Simulation summary

In₄Te₇Se₃ (Pm, no. 6)
functional: r²SCAN+rVV10 with the gap of HSE06, with independent particles
highest principal refractive index at 1550 nm: 3.80

AgAuSb₂Te₄ (C2/c, no. 15)
functional: r²SCAN with the gap of HSE06, with independent particles
highest principal refractive index at 1550 nm: 4.14

OsBeSi (Fdd2, no. 43)
functional: r²SCAN with the gap of HSE06, with independent particles
highest principal refractive index at 1550 nm: 4.24

CuGaGeSiAs₂P₂ (P1, no. 1)
functional: r²SCAN with the gap of HSE06, with independent particles
highest principal refractive index at 1550 nm: 3.62